With PBEsol, we obtain for fcc Cu a density of states within about 0.2 eV of the Fermi energy of 0.310 states/eV per atom, an avg. Fermi velocity v_F of 10.69 10⁵ m/s, a shear modulus (VRH average) of 57.15 GPa, a modulus of elasticity (Hill average) of 153.4 GPa, a c11 of 201.4 GPa and a c12 of 142.9 GPa. Experiment gives it a shear modulus of 48 GPa (fcc), a Young's modulus of 130 GPa (fcc, 298 K), a C11 of 169 GPa (fcc) and a C12 of 121 GPa (fcc, single crystal, 298 K).

With PBEsol, we obtain for C15 ZrV2 (Fd-3m) (+2.4% biaxial strain in the (001) plane, other dimensions held) a density of states within about 0.2 eV of the Fermi energy of 2.126 states/eV per atom, an energy relative to the unstrained structure of 17.62 meV atom⁻¹ and an average in-plane stress (σ_xx + σ_yy)/2 (tensile > 0) of 6.656 GPa.

Calculations on PdNi (P-3m1, No. 164) with PBE yield a density of states within about 0.2 eV of the Fermi energy of 1.928 states/eV per atom, an avg. Fermi velocity v_F of 2.067 10⁵ m/s, a spin polarisation in the vicinity of the Fermi level of -74.54 % and a maximum atom-resolved spin moment of 0.821 Bohr magnetons.

With PBEsol, we obtain for V2O5 (I4/mmm, No. 139) (same cell size and shape as Ta2O5) a density of states within about 0.2 eV of the Fermi energy of 0.375 states/eV per atom and a maximum atom-resolved spin moment of 0.203 Bohr magnetons.

Calculations on CaMgMn2Bi4 (Pmm2) with r2SCAN (remark: doubtful) yield a density of states within about 0.2 eV of the Fermi energy of 0.211 states/eV per atom.

With WC, we obtain for MoRe6Co (P-6m2) (+1% biaxial strain in the (11-20) plane) (remark: doubtful: the average over energy may be far from the value at the Fermi level itself, and can even change the other way) a density of states within about 0.2 eV of the Fermi energy of 0.858 states/eV per atom.

Calculations on HfTi2Si2 (I4/mmm, No. 139) (-2.4% biaxial strain parallel to (110)) with PBEsol yield a density of states within about 0.2 eV of the Fermi energy of 0.686 states/eV per atom.

With PBEsol, we obtain for AuCu3-type YTl3 (Pm-3m, No. 221) (remark: doubtful) a density of states within about 0.2 eV of the Fermi energy of 0.450 states/eV per atom.

With PBE, we obtain for Au3In2Sn3 (Pm, No. 6) (-2.4% biaxial strain parallel to (010)) (remark: doubtful) a density of states within about 0.2 eV of the Fermi energy of 0.467 states/eV per atom.

With r2SCAN, we obtain for TaSnS3Se (P3m1) a density of states within about 0.2 eV of the Fermi energy of 0.398 states/eV per atom.

With PBEsol+D3(BJ)+SOC, we obtain for rock-salt InAs (Fm-3m) (+1.6% uniaxial strain along [110]) a density of states within about 0.2 eV of the Fermi energy of 0.558 states/eV per atom and an avg. Fermi velocity v_F of 8.265 10⁵ m/s.

Calculations on In2NAs (R3m, No. 160) (uniaxial strain ∥ [0001]: +2%, transverse dimensions constant) with PBEsol yield a density of states within about 0.2 eV of the Fermi energy of 0.167 states/eV per atom, an energy relative to the unstrained structure of 3.776 meV atom⁻¹ and a uniaxial stress σ (positive in tension) of 2.896 GPa.

With PBEsol, we obtain for rock-salt TaC (Fm-3m) a density of states within about 0.2 eV of the Fermi energy of 0.315 states/eV per atom and an avg. Fermi velocity v_F of 9.573 10⁵ m/s.

With vdW-DF-C09, we obtain for L21 LuCu2In a density of states within about 0.2 eV of the Fermi energy of 0.353 states/eV per atom and an avg. Fermi velocity v_F of 7.184 10⁵ m/s.

Calculations on PtPdSi2 (Pmc21) (+3.6% biaxial strain in the (010) plane, other dimensions held) with PBE yield a density of states within about 0.2 eV of the Fermi energy of 0.270 states/eV per atom and an average in-plane stress (σ_xx + σ_yy)/2 (tensile > 0) of 10.22 GPa.

With PBE, we obtain for Mn2PdZn (P4/mmm, No. 123) (+2.4% biaxial strain parallel to (001)) (remark: not the ground state) a density of states within about 0.2 eV of the Fermi energy of 0.629 states/eV per atom, an avg. Fermi velocity v_F of 4.461 10⁵ m/s, a spin polarisation in the vicinity of the Fermi level of -39.66 %, a maximum atom-resolved spin moment of 3.679 Bohr magnetons, an energy relative to the unstrained structure of 4.484 meV atom⁻¹ and an average in-plane stress (σ_xx + σ_yy)/2 (tensile > 0) of 2.272 GPa.